Calculated properties

Within PET-OMat-S (machine-learned potential), ZnO (P42/mnm) (-2.25% uniaxial strain along [100]) is found to have a ΔE vs. the undeformed cell of 1.445 meV/atom and a longitudinal stress in uniaxial tension (+) or compression (−) of -1.514 GPa.

InGaPAs (Pm, #6) (-3% equibiaxial strain in (100)) was studied in PET-OMat-S (machine-learned potential), where its ΔE vs. the undeformed cell equals 19.63 meV/atom and its average of the two in-plane principal stresses (tension taken as positive) equals -4.357 GPa.

2H-ZnS (-1.2% equibiaxial strain in (0001)) was studied in Stillinger-Weber (force field), where its ΔE vs. the undeformed cell equals 2.054 meV/atom and its average of the two in-plane principal stresses (tension taken as positive) equals -1.514 GPa.

Within PET-OMat-S (machine-learned potential), a sheet of cobalt oxide CoO2 (+1.6% in-plane uniaxial strain perpendicular to the shortest lattice vector) is found to have a ΔE vs. the undeformed cell of 2.372 meV/atom and a uniaxial stress as force per unit width (positive for tension) of 1.980 N/m.

Hg4Zn4S3Te5 (P3m1, #156) (+3.6% uniaxial deformation along [1-100]) was studied in DFT-PBEsol, where its ΔE vs. the undeformed cell equals 4.119 meV/atom and its longitudinal stress in uniaxial tension (+) or compression (−) equals 1.311 GPa.

GaAlNP (P3m1) (+2.4% uniaxial strain along [11-20]) was studied in DFT-PBEsol, where its ΔE vs. the undeformed cell equals 3.274 meV/atom and its longitudinal stress in uniaxial tension (+) or compression (−) equals 2.831 GPa.

Within GFN1-xTB (tight binding), Ga2PAs (P3m1) (+3% biaxial strain in the (0001) plane) is found to have a ΔE vs. the undeformed cell of 16.10 meV/atom and an average of the two in-plane principal stresses (tension taken as positive) of 3.559 GPa.

Within CHGNet 0.3.0 (machine-learned potential), HfZrPdPtSi2 (Pmc2_1, #26) (-0.8% equibiaxial strain in (010)) is found to have a ΔE vs. the undeformed cell of 0.500 meV/atom and an average of the two in-plane principal stresses (tension taken as positive) of -0.631 GPa.